Simulation summary

Formula & System & Functional & Remark & CBM weight on layer 3 from the bottom [%] & CBM weight on layer 4 from the bottom [%] & CBM weight on layer 5 from the bottom [%] & CBM weight on layer 6 from the bottom [%] & CBM weight on layer 7 from the bottom [%] & CBM weight on layer 8 from the bottom [%] \\
\hline
an 8-layer stack of WSe2 in AbA BcB CaC AbA BcB CaC AbA BcB stacking & sites lettered from the bottom, anions in capitals & HSE06 on r2SCAN+rVV10 geometries & not checked against measurements & 27 & 12 & 4 & 1 & 0.00 & 0.00 \\
8L MoS2 (AbA BcB CaC AbA BcB CaC AbA BcB stacking) & stacking notation starts at the bottom, capitals mark anions & HSE06 on r2SCAN+rVV10 geometries & not checked against measurements & 0.00 & 0.00 & 0.00 & 0.00 & 0.00 & 0.00 \\